Simulation summary

Q: What does DFT-HSE06 give for S-site Sb (site 1 of 2) in orthorhombic YCuS2 (P2_12_12_1) (1 in 16) (remark: doubtful: it includes the strain energy of another functional's geometry)?
A: The substitution energy is 3.64 eV.

Task: estimate the DFT-r2SCAN result for vanadium-site Ag in D022 VAl3 (1 in 9).
Answer: substitution energy 2.34 eV

Q: What does MACE-MPA-0 (machine-learned potential) give for Si-site Mg in eulytite (Bi4Si3O12) (1 in 6)?
A: The substitution energy is 5.16 eV.

Q: What does DFT-r2SCAN give for Ba-site Sr in hexagonal Ba2Cu6P3 (P-62m) (1 in 6)?
A: The substitution energy is 0.18 eV.

Task: estimate the BEEF-vdW result for Cu substituting for Ru (next to 1 Hf and 7 Sc) in Sc2HfRu3 (P-3m1) (1 in 18) (remark: doubtful: it includes the strain energy of another functional's geometry).
Answer: substitution energy 0.22 eV

Task: estimate the DFT-HSE06 result for Ge-site Rh (4-fold site) in cubic spinel Ge3N4 (1 in 12) (remark: doubtful: it includes the strain energy of another functional's geometry).
Answer: substitution energy 3.99 eV

Task: estimate the r²SCAN+rVV10 result for In-site Zn in cubic La6In2CO (Fm-3m) (1 in 8) (remark: doubtful).
Answer: substitution energy 1.54 eV

Task: estimate the SCAN+rVV10 result for Ta-site Lu in wolframite InTaO4 (1 in 4) (remark: doubtful: it includes the strain energy of another functional's geometry).
Answer: substitution energy 4.08 eV

Q: What does DFT-r2SCAN give for O-site S (next to 3 Ca and 3 Mg) in trigonal Ca2MgO3 (P-3m1) (1 in 12)?
A: The substitution energy is 3.40 eV.

Q: What does MS1 give for Hf-site Re (12-fold site) in tetragonal Hf5Te4 (I4/m) (1 in 15)?
A: The substitution energy is 1.14 eV.

Task: estimate the DFT-r2SCAN result for Ge-site Re in stannite Cu2ZnGeTe4 (1 in 5).
Answer: substitution energy 2.34 eV

Q: What does DFT-PBEsol give for Al-site Ni (12-fold site) in φ-Mn3Al10 (1 in 20)?
A: The substitution energy is -0.35 eV.

Q: What does DFT-r2SCAN give for N-site C (next to 3 Mo and 3 Ru) in trigonal Mo2CrRuN4 (P-3m1) (1 in 16)?
A: The substitution energy is -1.61 eV.

Q: What does PET-OMat-S+D3(BJ) (machine-learned potential) give for P-site Ge (6-fold site) in orthorhombic CsRbAuP (Amm2) (1 in 8)?
A: The substitution energy is 1.21 eV.

Task: estimate the DFT (LDA) result for In-site Ag in tetragonal Zr3ZnIn2 (P4/mmm) (1 in 18) (remark: doubtful: it includes the strain energy of another functional's geometry).
Answer: substitution energy 0.52 eV

Q: What does DFT-r2SCAN give for As-site P in tetragonal Ni5SiAs (P4/mmm) (1 in 4)?
A: The substitution energy is -0.89 eV.